Calculated properties

## Au6CdBi (Pmm2)
PET-MAD-S 1.6 (machine-learned potential) results
remark: without LO-TO splitting
top optical phonon: 125 cm-1

## YGa2AlN4 (I-4, tetragonal)
PBEsol results
lowest optical phonon at the zone centre (negative if imaginary): 185.8 cm⁻¹
mean electronic relative permittivity: 6.215
long-wavelength refractive index (mean over directions): 2.493
birefringence (extraordinary less ordinary index): 0.025

## TaW3Se8 (P-6m2, hexagonal), -2% uniaxial strain along [11-20]
r2SCAN+D3(BJ) results
lattice constant c: 26.09 Å
density: 9.139 g/cm³
mean distance to the nearest neighbour: 2.535 Å
shortest distance from W to its first shell of neighbours: 2.527 Å
longest distance from W to its first shell of neighbours: 2.544 Å
mean transverse strain: 0.380 %

## Cd2InVAs4 (I-4, tetragonal), +0.75% biaxial strain in the (001) plane
r²SCAN results
lattice constant a: 6.076 Å
lattice constant c: 11.46 Å
density: 5.419 g/cm³
mean distance to the nearest neighbour: 2.471 Å
shortest distance from Cd to its first shell of neighbours: 2.665 Å
longest distance from Cd to its first shell of neighbours: 2.689 Å

## In3Ga3P5As (P3m1, trigonal), -1% uniaxial strain along [1-100]
PET-MAD-S 1.6 (machine-learned potential) results
energy relative to the unstrained cell: 0.657 meV/atom
uniaxial stress, positive in tension: -0.943 GPa

## cubic V4GaS8, +1.5% biaxial strain in the (001) plane, other dimensions held
PET-OMAD-S (machine-learned potential) results
energy relative to the unstrained cell: 4.055 meV/atom
mean in-plane stress, positive in tension: 2.542 GPa

## Co2NiCu3Sn2 (Pm, monoclinic), -0.5% uniaxial strain along [001]
r²SCAN results
density of states within about 0.2 eV of the Fermi level: 0.542 states/eV per atom
spin polarisation near the Fermi level: -29.15 %
largest spin moment on one atom: 1.595 μB

## NbW2Pt2Al4 (C222, orthorhombic)
HSE06 results
remark: doubtful: the average over energy may be far from the value at the Fermi level itself, and can even change the other way
density of states within about 0.2 eV of the Fermi level: 0.439 states/eV per atom

## Cs2AuCuTe2 (C2/m, monoclinic)
LDA results
calculated band gap: 1.2 eV

## CuZr2Sb3 (P-4m2, tetragonal)
PET-OMAD-S (machine-learned potential) results
bulk modulus: 94 GPa

## AgFeO2 (P63/mmc, hexagonal), spins up-up-down-down
r²SCAN results
remark: doubtful
energy relative to the parallel start: -7.698 meV per Fe atom

## Fe6IrAl (R-3m, rhombohedral)
r²SCAN results
net moment: 2.1 μB/atom

## LuRh2Ni (P4/mmm, tetragonal), on the lattice of LuPt2Ni
PBEsol results
density of states within about 0.2 eV of the Fermi level: 1.323 states/eV per atom
mean Fermi velocity: 2.898 10⁵ m/s
largest spin moment on one atom: 0.000 μB

## Y3Tl (Pm-3m, cubic)
PBEsol results
density of states within about 0.2 eV of the Fermi level: 1.419 states/eV per atom
mean Fermi velocity: 2.423 10⁵ m/s
shear modulus (Hill average): 27.37 GPa
Young's modulus (Hill average): 69.89 GPa
elastic constant C11: 82.48 GPa
elastic constant C12: 36.99 GPa

## Na2ZnBr4 (Cmmm)
BEEF-vdW results
mean electron mass: 0.42 m_e

## CoIn2PbO6 (R3, rhombohedral)
CHGNet 0.3.0 (machine-learned potential) results
bulk modulus: 108 GPa